First-principles data

Compound & Functional & Remark & Result \\
\hline
vertical LaOI/WS$_{2}$ heterostructure of monolayers & r2SCAN+rVV10 with HSE06 band edges & - & CBM of LaOI relative to WS$_{2}$ 1.32 eV \\
SnS2 on phosphorene & r2SCAN+rVV10 with HSE06 band edges & unreliable, as it has next to no gap & CBM of SnS$_{2}$ relative to phosphorene -0.934 eV \\
vertical MoSi$_{2}$N$_{4}$/MgAl$_{2}$S$_{4}$ heterostructure of monolayers & r2SCAN+rVV10 with HSE06 band edges & - & CBM of MoSi$_{2}$N$_{4}$ relative to MgAl$_{2}$S$_{4}$ -0.680 eV \\
vertical Mo$_{0.5}$W$_{0.5}$Te$_{2}$/MoTe$_{2}$ heterostructure of monolayers & r2SCAN+rVV10 with HSE06 band edges & - & CBM of Mo$_{0.5}$W$_{0.5}$Te$_{2}$ relative to MoTe$_{2}$ 0.104 eV \\
vertical PtSe$_{2}$/HgI$_{2}$ heterostructure of monolayers & r2SCAN+rVV10 with HSE06 band edges & - & CBM of PtSe$_{2}$ relative to HgI$_{2}$ -0.223 eV \\
vertical PbFI/PtSe$_{2}$ heterostructure of monolayers & r2SCAN+rVV10 with HSE06 band edges & - & CBM of PbFI relative to PtSe$_{2}$ -0.140 eV \\
vertical WSeS/PtSSe heterostructure of monolayers & r2SCAN+rVV10 with HSE06 band edges & - & CBM of WSeS relative to PtSSe -0.0868 eV \\
vertical ZrSSe/Mo$_{0.25}$W$_{0.75}$S$_{2}$ heterostructure of monolayers & r2SCAN+rVV10 with HSE06 band edges & - & CBM of ZrSSe relative to Mo$_{0.25}$W$_{0.75}$S$_{2}$ -0.984 eV \\
vertical PtTe$_{2}$/MgAl$_{2}$S$_{4}$ heterostructure of monolayers & r2SCAN+rVV10 with HSE06 band edges & - & CBM of PtTe$_{2}$ relative to MgAl$_{2}$S$_{4}$ -0.894 eV \\
vertical PtS$_{2}$/BiI$_{3}$ heterostructure of monolayers & r2SCAN+rVV10 with HSE06 band edges & - & CBM of PtS$_{2}$ relative to BiI$_{3}$ 0.421 eV \\
vertical MoO$_{3}$/SnS$_{2}$ heterostructure of monolayers & r2SCAN+rVV10 with HSE06 band edges & - & CBM of MoO$_{3}$ relative to SnS$_{2}$ -1.69 eV \\
PbI2 on WSe2 & r2SCAN+rVV10 with HSE06 band edges & - & CBM of PbI$_{2}$ relative to WSe$_{2}$ -0.740 eV \\
vertical In2Se3-oct/In2Se3-tet heterostructure of monolayers & r2SCAN+rVV10 with HSE06 band edges & unreliable, as it has next to no gap & CBM of In$_{2}$Se$_{3}$-oct relative to In$_{2}$Se$_{3}$-tet -1.22 eV \\
vertical In2Se3-tet/MgAl$_{2}$Se$_{4}$ heterostructure of monolayers & r2SCAN+rVV10 with HSE06 band edges & - & CBM of In$_{2}$Se$_{3}$-tet relative to MgAl$_{2}$Se$_{4}$ -0.730 eV \\
vertical CaFI/PtTe$_{2}$ heterostructure of monolayers & r2SCAN+rVV10 with HSE06 band edges & - & CBM of CaFI relative to PtTe$_{2}$ 2.04 eV \\
vertical Bi$_{2}$Se$_{3}$/InSe heterostructure of monolayers & r2SCAN+rVV10 with HSE06 band edges & - & CBM of Bi$_{2}$Se$_{3}$ relative to InSe -1.35 eV \\